DFT results

Si(100) (bare, buckled dimers, p(2×2)) vs. SiO₂ (amorphous, 4.1 OH nm⁻²), initial uptake of GeCl4 with no inhibitor, precursor gas at 10 Pa; transition-state theory on r²SCAN+rVV10 (no better than guessing on published processes) (remark: this method missed its lab check on sticking probabilities; first steps on ideal surfaces, not a film's selectivity; one patch of a glass that a learned potential made; the reference surface relaxed to a lower form; the slab has a lower form; this approach missed its lab check on selectivity; uptake on SiO2 may be too high; uptake on bare Si may be too low); log10 of the uptake-rate selectivity for bare Si over SiO₂ at 400 °C: 5.7; log10 of the uptake-rate selectivity for bare Si over SiO₂ at 500 °C: 5.1; log10 of the uptake-rate selectivity for bare Si over SiO₂ at 600 °C: 4.7